Computed values

ωB97M-V//ωB97X-D3(BJ) run on product complex of the gas-phase silylation Ru(CH3)Cp(CO)2 + SiH4 → Ru(SiH3)(CH3)(CO)2 + CpH, singlet (remark: not checked against measurements) finished: enthalpy change from the free reactants at 298 K = 46.3 kJ/mol
rev-vdW-DF2//r2SCAN+rVV10 run on fluorine-passivated α-Al₂O₃(0001) with 10.2 fluorine atoms per nm², reaction AlCl2* + F* + HCl(g) → AlCl3* + HF(g) at a top Al atom (originally bonded to 3 F and 3 O), in a rebuilt form of the surface, 1.37 nm² cell (remark: not checked against measurements; a state may be metastable; the starting site has a lower form; the surface has many rebuilt forms, and lower ones may exist) finished: ligand-uptake reaction energy = 0.56 eV
r2SCAN+rVV10 run on antipolar orthorhombic (Pbca) Hf0.5Zr0.5O2 with Si on 6.25% of the cation sites and uncompensated vacancies on 3.12% of the O sites, stress-free, one quasi-random Hf15Zr15Si2O62 cell (remark: not checked against measurements) finished: smallest of the three pseudocubic lattice parameters = 5.002 angstrom, intermediate pseudocubic lattice parameter = 5.062 angstrom, longest pseudocubic lattice constant = 5.217 angstrom
optB88-vdW//rev-vdW-DF2 run on the reaction CH2CH2OH* → CH2CHOH* + H* on Ir(111) (remark: the same calculation in rev-vdW-DF2 missed its lab check) finished: intrinsic activation energy of the surface step, from the adsorbed reactant = 0.64 eV